Calculated properties

[GGA-PBEsol] clean AlN(10-10), band of the free N-H stretch of weakly hydrogen-bonded NH2 bonded to Al and N (one mode per cell) at the reacting site after the step N2H4(g) → N2H3* + H* (at two bonded surface atoms (bare Al and bare N)), cell area 1.2 nm² (remark: not checked against measurements; the product may have lower forms): infrared intensity (per cell, field normal to the surface) = 9.0 km/mol
[rev-vdW-DF2//r2SCAN+rVV10] stepped (000-1) surface of 4H-SiC (bilayer step height), all other surface sites capped by H, reaction N2(g) → N2* (addition to dangling bonds; one N atom bonds to each site) at an atom of a step's edge and a top atom bonded to it (bare Si and bare C), 2.62 nm² surface cell (remark: r2SCAN+rVV10 missed its lab check on barriers): activation barrier (from the adsorbed state) = 1.05 eV, transition-state energy (relative to the separated reactants) = 0.90 eV, reverse barrier = 0.13 eV, overall barrier (largest rise from any state to a later one) = 1.05 eV
[r2SCAN+rVV10] initially bare rutile SnO2(110), after adsorbing 3.1 HCl per nm², 1.29 nm² cell (remark: sensitive to the slab's thickness): highest occupied level of the slab's upper half (relative to vacuum) = -7.95 eV, lowest unoccupied level of the slab's upper half (relative to vacuum) = -5.69 eV
[HSE06 + Boltzmann transport with a constant mean free path] tetragonal KCu2Se2 in #139, structure optimized with r2SCAN (remark: not checked against measurements): transverse orbital magnetoresistance Δρ/ρ (averaged over three axes, with field times mean free path at 100 T nm) = 1.4 %, transverse orbital magnetoresistance Δρ/ρ (averaged over three axes, with field times mean free path at 1000 T nm) = 41 %, longitudinal orbital magnetoresistance Δρ/ρ (averaged over three axes, with field times mean free path at 100 T nm) = 0.31 %, longitudinal orbital magnetoresistance Δρ/ρ (averaged over three axes, with field times mean free path at 1000 T nm) = 4.7 %
[r²SCAN] wurtzite ZnO in #186, vanadium at the Zn position, q = +3 (remark: such values missed their lab check, which had only other elements): initial-state Zn 2p binding-energy shift from the perfect crystal (mean over 11 atoms 3.3 Å from the defect's centre) = 1.60 eV
[r2SCAN+rVV10] β-phase Si3N4 (0001) surface with areal densities of 6.0 NH2/nm² and 6.0 NH/nm², band of the N-H stretch of weakly hydrogen-bonded NH bonded to two Si (one mode per cell) at the reacting site before the step N-H* + SiMe2(NMe2)2 → N-SiMe(NMe2)2* + CH4, cell area 1.5 nm² (remark: not checked against measurements): infrared intensity (per cell, field normal to the surface) = 11 km/mol
[RPBE//rev-vdW-DF2] reaction Mo((CH3)3CN)2(N(CH3)2)2* → Mo((CH3)3CN)2(N(CH3)2)* + N(CH3)2* on Mo(110) precovered with 1.1 (CH3)3CN per nm², surface cell area 1.75 nm² (remark: an adsorbed state may be short-lived; the barrier may be far too high, as the top wasn't joined to the reactant; no saddle, as the path falls straight to the products; the reactant is unbound in this method, so this means little): energy of the proposed path's top above the adsorbed reactant = 0.18 eV
[TASK] near-interfacial V_O defect containing 2 added H atoms, a-Al2O3 on a-InGaZn4O7, at a depth of 0.4 Å in amorphous Al2O3 from interface 2 (remark: one site in one model; a metastable level in HSE06; includes a wider rearrangement of the stack; the same calculation in HSE06 missed its lab check): transition level above valence band of amorphous InGaZn4O7 (+1/0) = 0.82 eV
[r2SCAN with a full core hole] a-InGaZnO (In:Ga:Zn = 2:1:1), O atom (neighbours Ga at 1.92 Å (which has 5 O), In at 2.02 Å (5 O), In at 2.03 Å (6 O); 3.75 Å from the defect) at an O vacancy (charge 0; the missing O was bonded to 2 In, 1 Ga and 1 Zn; nearest metals Zn at 1.4 Å, In at 2.3 Å, In at 2.4 Å, Ga at 2.4 Å and Zn at 3.5 Å), 1 eV broadening applied, energy calibrant: measured ZnO peak (remark: not checked against measurements; a learned potential made the glass; it may ionize in a larger cell): peak cross-section of the O K-edge absorption (1st of 4 peaks) = 0.82 Mb, peak cross-section of the O K-edge absorption (2nd of 4 peaks) = 0.81 Mb, peak cross-section of the O K-edge absorption (3rd of 4 peaks) = 0.45 Mb, peak cross-section of the O K-edge absorption (4th of 4 peaks) = 0.41 Mb
[r2SCAN + T-matrix and Boltzmann transport] diamond cubic Si in #227, Cl at a substitutional site, charge state +1, free-carrier scattering neglected, defect concentration 1 × 10²⁰ cm⁻³ (remark: this method missed its lab check on dopants that give free carriers; rough, as its electronic state depends on the k-points; rough, as an atom is too loosely held to be harmonic; its structure depends on the supercell's size): lattice thermal conductivity at 300 K (free paths limited by boundaries to 20 nm) = 12.7 W/(m K), lattice thermal conductivity at 300 K (free paths limited by boundaries to 100 nm) = 22.6 W/(m K), lattice thermal conductivity at 300 K (free paths limited by boundaries to 1000 nm) = 31.6 W/(m K)
[transition-state theory on r2SCAN+rVV10] amorphous SiO2 with 4.1 OH/nm², MoCl5 adsorbed on a full inhibitor layer of (3-aminopropyl)triethoxysilane (bound by APTES + H* → SiC7H18NO2* + C2H6O; 1.4 per nm²), less one molecule per cell,, 1.45 nm² supercell (remark: not checked against measurements; one patch of a glass that a learned potential made; the slab has a lower form; with estimated vibrations): Arrhenius activation energy of molecular desorption (400 °C) = 1.47 eV, log10 of the prefactor of molecular desorption in s⁻¹ (400 °C) = 17.9, log10 of the rate constant of molecular desorption in s⁻¹ (250 °C) = 3.7, log10 of the rate constant of molecular desorption in s⁻¹ (400 °C) = 6.9, log10 of the rate constant of molecular desorption in s⁻¹ (550 °C) = 8.9
[rev-vdW-DF2//r2SCAN+rVV10] bare amorphous InGaZnO4, etch step (*F)2(*O)2(*OH)GaF → the surface without it + GaF3(g) (GaF3 leaving; once the site has reacted with 3 HF), 1.16 nm² cell (remark: not checked against measurements; one patch of a glass that a learned potential made; other bonds change too; the products lie above the transition state; the saddle covers only part of the step; the saddle may be that of another motion): activation barrier = 1.10 eV, overall barrier (largest rise from any state to a later one, desorption included) = 3.09 eV
[r²SCAN] cubic Cu in #225, free-standing (111) slab, 1.86 nm thick,, 9 atomic layers thick, top surface covered by an ordered oxygen overlayer at 9 atoms nm⁻², T = 300 K, current ∥ [10-1], from atomic-sphere projections (remark: magnetic here, unlike the bulk, perhaps spuriously; functionals differ widely on its moments): share of the ballistic conductance (layer 6 from the top) = 11.1 %, share of the ballistic conductance (layer 7 from the top) = 11.2 %, share of the ballistic conductance (layer 8 from the top) = 10.9 %, share of the ballistic conductance (layer 9 from the top) = 11.2 %
[one-shot HSE06 on r2SCAN+rVV10 orbitals and geometries] (111) slab in vacuum with 5 cation layers cut from bulk rhombohedral HfO2 (space group R3), indexed on a 5.1 × 5.1 × 5.1 Å cell, with 1 × (OH⁻ added on the positive face and H⁺ added on the negative face) per 44 Å² cell, faces named by its polarization as cut (remark: not checked against measurements; the film left that phase as it relaxed, and what it became depends on the search; sensitive to the arrangement of H; the k-mesh can miss a band edge): ionisation energy (polarization's positive face) = 7.36 eV, ionisation energy (polarization's negative face) = 6.82 eV, electron affinity (polarization's positive face) = 1.72 eV, electron affinity (polarization's negative face) = 1.17 eV, calculated band gap (counting any surface states) = 5.64 eV
[ωB97X-D3(BJ)] reactant complex of the gas-phase ligand exchange Cu(dmap)2 + BH3 → CuH(dmap) + BH2OCH(CH2N(CH3)2)(CH3), doublet; dmap: 1-dimethylamino-2-propoxide: B-O distance (bond that the reaction forms) = 1.56 Å, B-O Mayer bond order (bond that the reaction forms) = 0.60
[r2SCAN+rVV10] clean amorphous Al2O3 surface, top Al atom (originally bonded to 3 O) carrying 3 CH3COO (the surface has 3 H on its O atoms), 1.11 nm² surface cell (remark: one patch of a glass that a learned potential made): Bader charge of the Al atom = 2.61 e, total Bader charge of the ligands = -2.62 e, outward displacement of the Al atom = 0.82 Å, length of the Al atom's shortest bond to the surface = 1.84 Å, number of the Al atom's remaining bonds to the surface = 3
[r2SCAN on r2SCAN+rVV10 geometries] isolated slab with 2 metal-atom layers built from bulk P42/nmc ZrO2 in the (101) orientation, hkl in the 3.6 × 3.6 × 5.2 Å cell setting, O → 2 F substitution at a coverage of 4 per 45 Å² on each surface (remark: not checked against measurements): energy of the crystal that it was cut from relative to the bulk monoclinic (P21/c) phase = 79.8 meV per cation
[ωB97X-D3(BJ)] the gas-phase reaction Si(CH3)2(N(CH3)2)2 + SiH(OSiH3)3 → SiH(CH3)2(N(CH3)2) + Si(OSiH3)3(N(CH3)2), second reactant: a molecular model of a hydride; surface modeled: silica: Si-N distance (reacting bond in the first reactant) = 1.73 Å, Si-N Mayer bond order (reacting bond in the first reactant) = 1.09, Hirshfeld charge on the Si in the first reactant = 0.43 e, Si-H distance (reacting bond in the second reactant) = 1.47 Å, Si-H Mayer bond order (reacting bond in the second reactant) = 0.97, Hirshfeld charge on the Si at the reaction site in the second reactant = 0.56 e
[RPBE ΔSCF on r2SCAN+rVV10 geometries] pristine rhodium (111) substrate, Cl atom (bonded to B, and to Rh of the surface; one of 3 alike) of intact adsorbed BCl3, coverage 1.01 × 10¹⁴ cm⁻² (remark: not checked against measurements; at best metastable, as a reacted form is lower): core-level Cl 2p3/2 binding-energy shift (relative to Cl bonded to B in gaseous BCl3, after adding the adsorbate-free surface's work function) = -2.74 eV
[LAK ΔSCF on r2SCAN geometries] amorphous In2O3, In atom (with a share of the trapped electrons; neighbours O at 2.01, 2.15 and 2.17 Å; nearest metal In at 2.73 Å; 5.79 Å from the defect) at interstitial H (charge -1; as a hydroxyl; nearest metals In at 2.6 Å, In at 2.7 Å, In at 2.8 Å, In at 2.9 Å and In at 3.0 Å) (remark: not checked against measurements; a learned potential made the glass; metals trap two of the electrons, and in HSE06 such forms are almost never as stable as charge +1; includes a lasting rearrangement of the glass; without the cell's charged background, about 0.2 eV higher per unit of positive charge): core-level In 3d binding-energy shift (relative to its element's mean in the defect-free film) = 0.01 eV
[r2SCAN + SOC] rhombohedral La2CCl in #166, structure optimized with r2SCAN: ballistic conductance per area (across the (0001) plane) = 0.186 ×10¹⁵ S/m², ballistic conductance per area (across the (10-10) plane) = 0.417 ×10¹⁵ S/m², ballistic conductance per area (across the (11-20) plane) = 0.424 ×10¹⁵ S/m², ballistic conductance per area (across the (10-11) plane) = 0.413 ×10¹⁵ S/m²
[r²SCAN] the Σ13 (431)[-111] symmetric tilt grain boundary in L12 Al3Sc (remark: not checked against measurements): work of separation = 2.08 J/m²
[r2SCAN on r2SCAN+rVV10 geometries] BPSG with an atomic ratio B:P:Si = 3:2:14 (modeled as Si28B6P4O75), reaction B-O + H2 → B-H + H-O of one molecule with one B-O bond, breaking one 1.36 Å bond picked to give a low-energy product, where the target B has 3 bonds to O and the outgoing O has 1 to B and 1 to Si, meeting at 149° (remark: not checked against measurements; the glass is a bond-switching model): energy of the molecule beside the bond before it reacts (relative to the free gas and the empty glass) = -0.02 eV
[ωB97M-V//ωB97X-D3(BJ)] gas-phase reaction Hf(CH3)2Cp2 + SiH3OH → Hf(OSiH3)(CH3)2Cp + CpH, second reactant: a molecular model of a lone silanol, in its smallest model; surface modeled: silica (remark: not checked against measurements): reaction enthalpy at 298 K = -5.0 kJ/mol, Gibbs energy of reaction at 100 °C and 1 bar = -21.5 kJ/mol, Gibbs energy of reaction at 200 °C and 1 bar = -24.8 kJ/mol, Gibbs energy of reaction at 300 °C and 1 bar = -27.8 kJ/mol, Gibbs energy of reaction at 400 °C and 1 bar = -30.6 kJ/mol